Task: estimate the r²SCAN result for Sc3As2 in Pnma.
Answer: states at the Fermi level per eV per atom of its element (Sc 3d) 0.87, states at the Fermi level per eV per atom of its element (As 4s) 0.006 and states at the Fermi level per eV per atom of its element (As 4p) 0.054

Task: estimate the r²SCAN result for SrLaRh4 in F-43m.
Answer: states at the Fermi level per eV per atom of its element (Sr 4d) 0.15, states at the Fermi level per eV per atom of its element (La 5d) 0.25, states at the Fermi level per eV per atom of its element (La 4f) 0.045 and states at the Fermi level per eV per atom of its element (Rh 4d) 0.91

Task: estimate the r²SCAN result for Ti5CoPd4 in Pmm2.
Answer: states at the Fermi level per eV per atom of its element (Ti 3d) 1.24, states at the Fermi level per eV per atom of its element (Co 3d) 0.38 and states at the Fermi level per eV per atom of its element (Pd 4d) 0.27

Q: What does r²SCAN give for Ag5SbO4 in C2/m?
A: The states at the Fermi level per eV per atom of its element (Ag 4d) is 0.037, the states at the Fermi level per eV per atom of its element (Sb 5s) is 0.003, the states at the Fermi level per eV per atom of its element (Sb 5p) is 0.012 and the states at the Fermi level per eV per atom of its element (O 2p) is 0.078.

Q: What does r²SCAN give for LaPt4In in F-43m?
A: The states at the Fermi level per eV per atom of its element (La 5d) is 0.27, the states at the Fermi level per eV per atom of its element (La 4f) is 0.064, the states at the Fermi level per eV per atom of its element (Pt 5d) is 0.38, the states at the Fermi level per eV per atom of its element (In 5s) is 0.029 and the states at the Fermi level per eV per atom of its element (In 5p) is 0.55.

Q: What does r²SCAN give for Sr3AgGa2 in Cmmm?
A: The states at the Fermi level per eV per atom of its element (Sr 4d) is 0.49, the states at the Fermi level per eV per atom of its element (Ag 4d) is 0.023, the states at the Fermi level per eV per atom of its element (Ga 4s) is 0.041 and the states at the Fermi level per eV per atom of its element (Ga 4p) is 0.68.

Task: estimate the r²SCAN result for SrPdAuGe2 in I-4m2.
Answer: states at the Fermi level per eV per atom of its element (Sr 4d) 0.44, states at the Fermi level per eV per atom of its element (Pd 4d) 0.36, states at the Fermi level per eV per atom of its element (Au 5d) 0.15, states at the Fermi level per eV per atom of its element (Ge 4s) 0.053 and states at the Fermi level per eV per atom of its element (Ge 4p) 0.49

Q: What does r²SCAN give for Y3NbPd12 in P4/mmm?
A: The states at the Fermi level per eV per atom of its element (Y 4d) is 0.20, the states at the Fermi level per eV per atom of its element (Nb 4d) is 0.44 and the states at the Fermi level per eV per atom of its element (Pd 4d) is 0.053.

Q: What does r²SCAN give for MgTaFe4 in F-43m?
A: The states at the Fermi level per eV per atom of its element (Ta 5d) is 0.38 and the states at the Fermi level per eV per atom of its element (Fe 3d) is 0.33.

Task: estimate the r²SCAN result for ScAu2Zn2Ga in P-3m1.
Answer: states at the Fermi level per eV per atom of its element (Sc 3d) 0.89, states at the Fermi level per eV per atom of its element (Au 5d) 0.069, states at the Fermi level per eV per atom of its element (Zn 3d) 0.007, states at the Fermi level per eV per atom of its element (Ga 4s) 0.054 and states at the Fermi level per eV per atom of its element (Ga 4p) 0.28

Q: What does r²SCAN give for ZnGaSn in F-43m?
A: The states at the Fermi level per eV per atom of its element (Zn 3d) is 0.017, the states at the Fermi level per eV per atom of its element (Ga 4s) is 0.17, the states at the Fermi level per eV per atom of its element (Ga 4p) is 0.26, the states at the Fermi level per eV per atom of its element (Sn 5s) is 0.081 and the states at the Fermi level per eV per atom of its element (Sn 5p) is 0.44.

Q: What does r²SCAN give for Ag4ZnGa4 in I4/mmm?
A: The states at the Fermi level per eV per atom of its element (Ag 4d) is 0.054, the states at the Fermi level per eV per atom of its element (Zn 3d) is 0.006, the states at the Fermi level per eV per atom of its element (Ga 4s) is 0.11 and the states at the Fermi level per eV per atom of its element (Ga 4p) is 0.28.

Task: estimate the r²SCAN result for La5Ni2Al in I4/mcm.
Answer: states at the Fermi level per eV per atom of its element (La 5d) 0.83, states at the Fermi level per eV per atom of its element (La 4f) 0.087, states at the Fermi level per eV per atom of its element (Ni 3d) 0.29 and states at the Fermi level per eV per atom of its element (Al 3p) 0.53

Task: estimate the r²SCAN result for Cu3As in Pmmn.
Answer: states at the Fermi level per eV per atom of its element (Cu 3d) 0.070, states at the Fermi level per eV per atom of its element (As 4s) 0.043 and states at the Fermi level per eV per atom of its element (As 4p) 0.30

Q: What does r²SCAN give for Ti3NiIr2InAl2 in Amm2?
A: The states at the Fermi level per eV per atom of its element (Ti 3d) is 0.31, the states at the Fermi level per eV per atom of its element (Ni 3d) is 0.20, the states at the Fermi level per eV per atom of its element (Ir 5d) is 0.072, the states at the Fermi level per eV per atom of its element (In 5s) is 0.006, the states at the Fermi level per eV per atom of its element (In 5p) is 0.10 and the states at the Fermi level per eV per atom of its element (Al 3p) is 0.10.

Q: What does r²SCAN give for Ti3Pd in Pm-3n?
A: The states at the Fermi level per eV per atom of its element (Ti 3d) is 0.94 and the states at the Fermi level per eV per atom of its element (Pd 4d) is 0.15.